First-principles data

beta-Ga2O3 (C2/m), Be on Ga's site next to Li on Ga's site, charge 0, spin 1/2, on the Ga site with 4 O at a mean 1.84 Å and the Ga site with 4 O at a mean 1.84 Å, about C1 symmetry, nucleus: Ga with 6 O at 1.94 to 2.09 Å, 3.23 Å from the atom with the most spin by HSE06 => quadrupole coupling eQVzz/h of ⁶⁹Ga -20.3 MHz, field-gradient asymmetry η 0.57, net spin on the atom (in its Voronoi cell) -0.003 electrons, net s spin on the atom (in its PAW sphere) -0.001 electrons, net p spin on the atom (in its PAW sphere) -0.002 electrons
bare Ge(100), with buckled dimers (p(2×2)), surface Ge atom (bonded to 3 Ge, and to Si of the adsorbate; 0.5 Å below the adsorbate-free surface's top heavy atom; one of 2 alike) beside the adsorbed product of the step Si2Cl6 → SiCl3* + SiCl3* (SiCl3 = trichlorosilyl), coverage 0.78 per nm² by HSE06 ΔSCF on r²SCAN+rVV10 geometries (remark: its lab check passed, but had no case like this; a 3p hole stands in for the 3d one; the product may have lower forms) => core-level Ge 3d5/2 binding energy (from the vacuum level of the adsorbate-free surface, calibrated to one measured line) 33.92 eV, core-level Ge 3d5/2 binding-energy shift (relative to the substrate's own line) 0.09 eV
bilayer of GaSe-type Ga2SeTe (Te-Ga-Ga-Se from the bottom) on SnSe2 in AbC CbbC stacking, stacking listed bottom to top, anions in uppercase, layers strained to a common in-plane lattice constant by LDA (remark: not checked against measurements; rough, as the gap is nearly or fully closed) => energy relative to AbC AccA stacking 95.74 meV per unit cell, interlayer spacing between the facing atomic planes 3.888 Å, electrostatic potential step (vacuum above minus below) 224.7 mV
OH adsorbate on Ir(111) precovered with acetylacetonate (acac) at an areal density of 3.1 nm⁻², 1.61 nm² cell, acac: acetylacetonate by rev-vdW-DF2 (remark: this method missed its lab check on clean surfaces; the layer rearranges into a lower form than its reference; an adsorbed state may be short-lived; the layer has a lower arrangement that the search missed; the search may have missed a lower arrangement of the layer) => formation energy (against H2O(g) and H2(g)) 0.20 eV
a-InGaZnO4 obtained at a quenching rate of 270 K ps⁻¹, O atom (bonded to 2 In, 1 Ga and 1 Zn; to 1 In, 1 Ga and 2 Zn without the defect; 2.00 Å from the defect) at an O vacancy with one H 4.0 Å away (charge +1; as H on metal; the missing O was bonded to 1 In and 2 Zn; the metals nearest to the vacant site are Zn at 1.8 Å, In at 2.2 Å, Zn at 2.3 Å, In at 2.8 Å and Ga at 3.1 Å) by r²SCAN (remark: such values missed their lab check; a learned potential made the glass; includes a lasting rearrangement of the glass) => quadrupole coupling C_Q of ¹⁷O -2.44 MHz, field-gradient asymmetry η 0.21
bare GaSb(110), reaction Si2H6(g) → SiH3* + SiH3* (dissociative adsorption; SiH3 goes to the Sb atom and SiH3 to the Ga atom) at two bonded surface atoms (bare Ga and bare Sb), lateral cell area of 1.58 nm² by r²SCAN+rVV10 (remark: not checked against measurements) => adsorption energy before reaction (negative if bound) -0.56 eV, reaction energy (from the separated reactants to the product) -0.85 eV
a free-standing (001) film of 10 cation layers cut from rutile (P42/mnm) GeO2, 2×2 cell, with 8 H2O taken up on each face per 78 Å² cell by r²SCAN+rVV10 (remark: not checked against measurements) => change from the bulk in the spacing between cation layers 1 and 2 (counted from the surface, mean of both faces) 3.8 %, change from the bulk in the spacing between cation layers 2 and 3 (counted from the surface, mean of both faces) -1.6 %, change from the bulk in the spacing between cation layers 3 and 4 (counted from the surface, mean of both faces) 1.0 %, change from the bulk in the spacing between cation layers 4 and 5 (counted from the surface, mean of both faces) -0.6 %, change from the bulk in the spacing between cation layers 5 and 6 (counted from the surface, mean of both faces) 0.6 %
H2* → 2 H* on Si-terminated TaSi2(10-12) at 5.2 Cl nm⁻² precoverage, lateral cell area: 1.53 nm² by r²SCAN+rVV10//rev-vdW-DF2 (remark: the same calculation in rev-vdW-DF2 missed its lab check on clean surfaces' barriers) => activation barrier from the adsorbed reactant 0.16 eV, reverse activation barrier from the separately adsorbed products 0.68 eV, energy of the transition state relative to the gas-phase reactant 0.10 eV
freestanding (100)-oriented HfO2 thin film 6 cation layers thick, cut from the ferroelectric orthorhombic Pca2_1 phase, polar axis c, 1×2 cell, bare, doped with 1 N for O and 1 F for O per 51 Å² cell, dopants in the second cation layer by r²SCAN on r²SCAN+rVV10 geometries (remark: not checked against measurements; the doped film is only metastable) => solution energy (taking up HF and NH3 and giving off H2O) 1.918 eV per N, change on doping in the vacuum-level step (face near the dopants minus far face) -0.42 eV
amorphous In-Ga-O with In:Ga = 1:5, Ga atom (neighbours O at 1.84, 1.84 and 1.84 Å; H at 1.62 Å; nearest metal In at 2.98 Å; 1.59 Å from the defect) at an O vacancy holding one H (charge +1; as H on metal; the missing O was bonded to 1 In and 2 Ga; nearest metals Ga at 1.6 Å, In at 2.3 Å, Ga at 2.7 Å, Ga at 2.9 Å and Ga at 3.2 Å) by HSE06 on r²SCAN geometries (remark: such values missed their lab check; a learned potential made the glass; includes a lasting rearrangement of the glass) => quadrupole coupling C_Q of ⁷¹Ga 10.9 MHz, field-gradient asymmetry η 0.27
amorphous Ga-Zn-O with Ga:Zn = 1:2, O atom (bonded to 2 Ga and 2 Zn; to 2 Ga and 1 Zn without the defect; 3.93 Å from the defect) at interstitial H (charge -1; as a hydroxyl; nearest metals Ga at 2.4 Å, Zn at 2.5 Å, Zn at 2.5 Å, Zn at 2.7 Å and Zn at 2.7 Å) by HSE06 on r²SCAN geometries (remark: such values missed their lab check; a learned potential made the glass; metals trap two of the electrons, and in HSE06 such forms are almost never as stable as charge +1; includes a lasting rearrangement of the glass) => quadrupole coupling C_Q of ¹⁷O 3.08 MHz
(2×1)-reconstructed Si0.5Ge0.5(100) with each dimer atom capped by a single Cl, Mg atom (in C5H5Mg; bonded to 5 C, and to 2 Cl of the surface) of reacted MgCp2 (turned into C10H10ClMg (with Cl from the slab, on Cl and Si)), 0.82 nm⁻² coverage by HSE06 ΔSCF on r²SCAN+rVV10 geometries (remark: its lab check passed, but had no case like this; one random arrangement of the alloy; its calibration, in a metal, may not carry over; other products may be lower) => core-level Mg 2p3/2 binding energy (from the vacuum level of the adsorbate-free surface, calibrated to one measured line) 56.34 eV
cubic Y2O3 (Ia-3, no. 206), Ni_Y defect, charge -2, spin 1/2, on the Y site with 6 O at a mean 2.28 Å, about C1 symmetry, nucleus: O with 3 Y at 2.16 to 2.22 Å, 2.95 Å from the atom with the most spin by HSE06 => isotropic ¹⁷O hyperfine coupling a -4.62 MHz, axial ¹⁷O hyperfine coupling b (A∥ = a + 2b) -1.99 MHz, quadrupole coupling eQVzz/h of ¹⁷O -0.88 MHz, field-gradient asymmetry η 0.38, net spin on the atom (in its Voronoi cell) 0.010 electrons, net s spin on the atom (in its PAW sphere) 0.001 electrons
reaction H2* → 2 H* on Si-terminated C54-TiSi2(111) precovered with 10.3 Cl per nm², lateral cell area: 1.36 nm² by harmonic transition-state theory on RPBE//rev-vdW-DF2 (remark: the surface itself rearranges; the layer rearranges into a lower form than its reference; an adsorbed state may be short-lived; the layer has a lower arrangement that the search missed; the barrier may be far too high, as the path may not begin at the reactant's lowest pose; counts from the reactant's rearranged layer; the top may be too high, as its layer is in a higher form than the reactant's; may include a further rebuilding of the surface) => log10 of the forward rate constant in s⁻¹ (200 °C) 3.5, log10 of the forward rate constant in s⁻¹ (300 °C) 4.6, log10 of the forward rate constant in s⁻¹ (400 °C) 5.3
isolated Ru adatom on Ru(0001) with 0.25 ML I by transition-state theory on r²SCAN+rVV10 (remark: not checked against measurements; the search for paths was incomplete; functionals disagree on its spin; the slab's magnetism may be an artefact; the added element's arrangement is assumed) => rate per path of hopping in the easiest direction (25 °C) 36000 s⁻¹, rate per path of hopping in the easiest direction (100 °C) 1.4e+06 s⁻¹, rate per path of hopping in the easiest direction (250 °C) 8.6e+07 s⁻¹, rate per path of hopping in the easiest direction (400 °C) 8.5e+08 s⁻¹
theta-Al2O3 (C2/m, no. 12), (Mg_Al + F_O) complex, lowest formation energy configuration for each q by HSE06 (remark: not checked against measurements) => lowest principal value of the elastic dipole (positive if it expands the crystal) (charge -2, Fermi level at the valence band top) 7.8 eV, middle principal value of the elastic dipole (positive if it expands the crystal) (charge -2, Fermi level at the valence band top) 13.5 eV, highest principal value of the elastic dipole (positive if it expands the crystal) (charge -2, Fermi level at the valence band top) 19.2 eV